DFT results

| crystal | case | functional | remark | result |
|---|---|---|---|---|
| interstitial H in the near-interface region of a pseudomorphic Al$_{0.25}$Ga$_{0.75}$N/GaN(0001) heterostructure | 5.0 Å into the Al0.25Ga0.75N from interface 1, the Ga face, (0001), of GaN against Al0.25Ga0.75N, bonded to 1 Ga + 1 N at charge +1, bonded to 1 Al + 2 Ga at charge -1 | r2SCAN meta-GGA | one site in one model; the same calculation in HSE06 missed its lab check | effective correlation energy U (charge 0) -1.55 eV |
| methylated amorphous SiO$_{2}$ with 2.8 Si-CH$_{3}$/nm² and 1.4 OH/nm² (model of SiOCH) | reaction [C8H18O3P]* + Ru(tmm)(CO)3 → [C8H18O3P]Ru(tmm)(CO)2* + CO (Ru(tmm)(CO)3 = tricarbonyl(trimethylenemethane)ruthenium) at a full inhibitor layer of octylphosphonic acid (bound by OctPO3H2 + OH* → PC8H18O3* + H2O; 0.7 per nm²), A = 1.45 nm², P = 10 Pa | transition-state theory on rev-vdW-DF2//r2SCAN+rVV10 | not checked against measurements; an unconfirmed saddle; one patch of a glass that a learned potential made; the slab may have a lower form; with estimated vibrations | Arrhenius activation energy of the reaction from the adsorbed state (250 °C) 1.92 eV; log10 of the rate constant of the reaction from the adsorbed state in s⁻¹ (250 °C) -5.4; log10 of the reverse rate constant in s⁻¹ (250 °C) 9.5; log10 of the reaction probability per collision (250 °C) -18.6 |
| bare Mo(110) versus 4H-SiC(0001), with one H on each top Si atom | initial uptake of MoO2Cl2 with no inhibitor, partial pressure of the precursor: 10 Pa | transition-state theory on optB88-vdW//r2SCAN+rVV10 (no better than guessing on published processes) | r2SCAN+rVV10 missed its lab check on sticking probabilities; first steps on ideal surfaces, not a film's selectivity; the limits are for a further step that takes 1 s or no time; this approach missed its lab check on selectivity; uptake on Mo(110) may be too high | lower limit of log10 of the uptake rate on Mo(110) over that on H-terminated SiC (400 °C) 11.0; lower limit of log10 of the uptake rate on Mo(110) over that on H-terminated SiC (550 °C) 9.8; upper limit of log10 of the uptake rate on Mo(110) over that on H-terminated SiC (400 °C) 12.5; upper limit of log10 of the uptake rate on Mo(110) over that on H-terminated SiC (550 °C) 13.3 |
| gas-phase abstraction from NiCl$_{2}$ by CH$_{3}$ to form NiCl and CH$_{3}$Cl | - | ωB97X-D3(BJ) | - | transition-state entropy at 298 K and 1 bar (relative to the separated reactants, doublet path, step 1 of 2) -132.5 J/(mol K); zero-point contribution to the transition-state enthalpy (relative to the separated reactants, doublet path, step 1 of 2) 16.4 kJ/mol |
| atomic N adsorbed on fluorinated wurtzite ZnO(10-10), with 11.9 F per nm² | areal density of adsorbates: 0.75 nm⁻² | RPBE-D3//r2SCAN+rVV10 | not checked against measurements; the surface is metastable, as it has a lower form; a bond of the surface opens | adsorption energy (negative if bound) -1.84 eV; adsorption energy (against half a free N2 molecule) 3.22 eV |
| Ga dangling bond (backed by three N) with added F near the interface of Al2SiO5 on GaN(0001) | Ga-face GaN(0001)/Al$_{2}$SiO$_{5}$, interface no. 1, 0.8 Å on the GaN side | HSE06 hybrid DFT | one site in one model; the passivant also bonds to other atoms | net spin moment (charge state 0) 0.00 μB; length of the F atom's shortest bond, to Ga (charge state 0) 1.839 Å; intrinsic atomic orbital (IAO) charge of the F atom (charge state 0) -0.49 e |
| I atom transfer from adsorbed SiHI$_{2}$ to the Si-terminated CoSi$_{2}$(111) surface, leaving SiHI* | - | harmonic transition-state theory on rev-vdW-DF2 | this method missed its lab check on barriers | log10 of the forward rate constant in s⁻¹ (200 °C) 12.3; log10 of the forward rate constant in s⁻¹ (300 °C) 12.3; log10 of the forward rate constant in s⁻¹ (400 °C) 12.3; log10 of the backward rate constant in s⁻¹ (300 °C, per site at unit coverages) 8.1 |
| monoclinic HfO$_{2}$ | Hf monovacancy neighboring a substitutional Si impurity at the Hf site, ground-state structure at each charge state q | r2SCAN meta-GGA | the supercell may bias an open shell's anisotropy; not checked against measurements | lowest principal value of the elastic dipole (positive if it expands the crystal) (charge -3, Fermi level at the valence band top) 2.2 eV; middle principal value of the elastic dipole (positive if it expands the crystal) (charge -3, Fermi level at the valence band top) 4.4 eV; highest principal value of the elastic dipole (positive if it expands the crystal) (charge -3, Fermi level at the valence band top) 16.8 eV |
| gaseous AlH3 | - | PBE0-D3(BJ) | - | dipole moment 0.00 D; HOMO energy -8.57 eV; calculated HOMO-LUMO gap 6.80 eV; zero-point energy 48.1 kJ/mol; standard entropy at 298 K 208 J/(mol K) |
| amorphous InGaZnO4 of low density (5.53 g/cm³) | O atom (of a hydroxyl; neighbours Ga at 1.92 Å (which has 5 O), Zn at 2.09 Å (4 O), Zn at 2.13 Å (4 O); H at 0.979 Å; 0.98 Å from the defect) at interstitial H (charge +1; as a hydroxyl; nearest metals Zn at 2.4 Å, Zn at 2.4 Å, Zn at 2.4 Å, Ga at 2.4 Å and In at 2.7 Å) | LAK on r2SCAN geometries | such values missed their lab check; a learned potential made the glass | quadrupole coupling C_Q of ¹⁷O -6.53 MHz; field-gradient asymmetry η 0.50 |
| Ge (Fd-3m) with B on 1.85% of the Ge sites (8.1×10²⁰ cm⁻³) | periodic array of neutral dopants, at the undoped r2SCAN lattice, no spin-orbit coupling, conduction band edge taken at L | TASK on r2SCAN geometries | the same calculation in HSE06 missed its lab check; the band edge that is followed isn't the host's outermost in this method | calculated change in the band gap (undoped host with as many holes in jellium) 0.010 eV |
| amorphous phase of TiSi$_{2}$O$_{6}$ | one H2 molecule, passing through a ring of 3 Ti, 4 Si and 7 O at one periodic cell's bottleneck, centred 2.05 Å from the nearest atom of the undisturbed structure, closest contact 2.15 Å between H of the gas and O of the glass | rev-vdW-DF2 on r2SCAN+rVV10 geometries | not checked against measurements; a learned potential made the glass | barrier to permeation (highest point of the easiest path through the glass, relative to the free gas) 0.39 eV; barrier to diffusion (highest point of the easiest path through the glass, relative to the lowest site) 0.52 eV |